With rev-vdW-DF2//r2SCAN+rVV10, we obtain for the reaction O-V(NMe2)3* + H2O → O-V(NMe2)2(OH)* + HNMe2 (co-reactant's ligand exchange; following O-H* + V(NMe2)4 → O-V(NMe2)3* + HNMe2; the grafted V is bonded to one O of the surface) on hydroxylated α-cristobalite SiO$_2$(101) with 4.9 single silanols per nm² (1.63 nm² cell) (remark: not checked against measurements; the reference surface isn't in its lowest form; the reference surface relaxed to a lower form) an adsorption energy before reaction, E(adsorbed) − E(separated) of -0.52 eV, a reaction energy with both reactants and products at infinite separation of -0.12 eV, an energy of the separated products relative to the separated reactants, at the best site found of -0.35 eV, an energy of the adsorbed products relative to the separated reactants, before desorption of -0.75 eV and a desorption energy E$_{des}$ (gaseous product) of 0.63 eV.

Calculations on SiCl$_4$* → SiCl$_3$* + Cl* on Co/Si-terminated CoSi(100) with 3.4 preadsorbed PF$_3$ per nm² (1.17 nm² cell) with harmonic transition-state theory on RPBE//rev-vdW-DF2 (remark: any barrier to entering the layer is left out; DFT didn't follow the whole path; may be too fast, as any rise to the separated fragments isn't counted) yield a common logarithm of the reaction probability per surface collision from the gas phase at 300 °C, layer blocking not included of -18.7.

Calculations on Se on O's site in monoclinic HfO2 (space group P21/c) (charge +1, spin 1/2, on the O site with 3 Hf at a mean 2.08 Å, about C1 symmetry, nucleus: Hf with 6 O at 2.04 to 2.27 Å and 1 Se at 2.52 Å, 2.52 Å from the atom with the most spin) with DFT-HSE06 (remark: this charge is never the stable one; the isotropic part lacks core polarization) yield a smallest-magnitude principal value of the ¹⁷⁷Hf hyperfine tensor of 19.8 MHz, a ¹⁷⁷Hf principal hyperfine coupling constant (middle by magnitude) of 20.2 MHz and a ¹⁷⁷Hf A-tensor eigenvalue of largest magnitude of 34.7 MHz.

Calculations on a complex of Y substituting for Al and Sc substituting for Al (Y$_{\mathrm{Al}}$–Sc$_{\mathrm{Al}}$) in wurtzite AlN (charge -1, spin 1/2, about C1 symmetry, nucleus: Al with 4 N at 1.87 to 1.90 Å, 5.31 Å from the atom with the most spin) with DD-PBE0 on HSE06 geometries yield a ²⁷Al quadrupolar coupling constant of 2.37 MHz and a Voronoi spin population of the atom of 0.007 electrons.

Calculations on interstitial Zr at the 90° Shockley partial in Si (space group Fd-3m) (Burgers vector 1/6⟨112⟩, line along ⟨110⟩, glide plane (111), core structure: glide set, with the single-period reconstruction, one defect per 15.4 Å of line) with DFT-r2SCAN yield a nearest-neighbor distance of Zr at the dislocation core, charge state +1 of 2.46 Å, a q_Löwdin(Zr) at the dislocation core, defect charge q = +1 of 0.39 e, a Hirshfeld moment on the Zr atom at the dislocation core (q = +1) of 0.24 Bohr magnetons, a core-centre distance of the minimum-energy site, charge +1 of 1.3 Å and a Voronoi excess volume, before segregation, of its most favourable core site at charge +1 of 1.8 %.

Calculations on a complex of substitutional S and substitutional Mg (S$_{\mathrm{C}}$–Mg$_{\mathrm{C}}$) in cubic diamond (C) (charge -1, spin 1/2, about Cs symmetry, nucleus: S with 3 C at 1.71 to 1.84 Å and 1 Mg at 2.12 Å, part of the defect and with the most spin) with r2SCAN on HSE06 geometries (remark: this charge is never the stable one; probably depends on the cell's size; the sign means little, as η is near 1) yield a ³³S NQCC of -22.5 MHz.

Calculations on N substituting for O (N$_{\mathrm{O}}$) in anatase (TiO$_2$) (net spin 1 μB at charge +2 and 0 μB at charge +1, in a metastable form at charge +1) with HISS (remark: one charge is never the lowest (negative U); it has rearranged away from the named sites; a lower electronic state was found; such values missed their lab check) yield a vertical photoionization energy for electron emission from charge state +1 of 2.48 eV.

With r2SCAN on HSE06 geometries, we obtain for Ga on Zn's site next to N on O's site in wurtzite ZnO (space group P63mc) (charge +1, spin 1/2, about Cs symmetry, nucleus: Zn with 3 O at 1.96 to 1.99 Å and 1 N at 2.00 Å, 2.0 Å from the atom with the most spin, mean of 2 alike) a C$_Q$(⁶⁷Zn) of 9.09 MHz and a Voronoi spin population of the atom of 0.024 electrons.

With ωB97X-D3(BJ), we obtain for the transition state for gas-phase ligand exchange between WO$_2$(CH$_3$)Cl and Al(CH$_3$)$_3$ to give WO$_2$(CH$_3$)$_2$ and Al(CH$_3$)$_2$Cl (singlet path) an imaginary-mode wavenumber (magnitude) of 108 cm^-1, a d(O–Al) of the additional bond between the reactants of 1.81 Å, a Mayer bond order for the additional inter-reactant O-Al bond of 0.79 and a net Hirshfeld charge on the first reactant moiety of -0.17 e.

With DFT-r2SCAN, we obtain for an O atom (bonded to 2 In and 2 Ga; to 1 In and 2 Ga without the defect; 3.43 Å from the defect) at interstitial H (charge -1; as H on metal; nearest metals Ga at 1.6 Å, In at 2.1 Å, Ga at 2.8 Å, Ga at 2.8 Å and Ga at 2.8 Å) in amorphous oxide of In and Ga in the atomic ratio 1:2 (remark: such values missed their lab check; a learned potential made the glass; usually not the lowest form at this charge) a ¹⁷O NMR quadrupolar coupling parameter C_Q of 4.30 MHz and a η$_Q$ of 0.66.

Calculations on the aqueous equilibrium [Mn(C5H7O2)(H2O)4]⁺ ⇌ [Mn(C5H7O2)(OH)(H2O)2] + H2O + H⁺ (ligand, in any protonation state: acetylacetonate) with LC-ωPBE-D3(BJ)/SMD//B3LYP-D4 with no outer waters and a literature proton hydration energy (remark: the same calculation in ωB97M-V/SMD missed its lab check; the method's mean absolute error on like measurements is 4.1 log units) yield an ionisation constant pKa at 25 °C of 12.9.

With ωB97M-V without VV10//ωB97X-D3(BJ), we obtain for gaseous P(OH)(OiPr)2 (name: hydroxydiisopropoxyphosphine) (remark: not checked against measurements) a static electronic polarizability (α$_{xx}$ + α$_{yy}$ + α$_{zz}$)/3 of 17.0 Å3.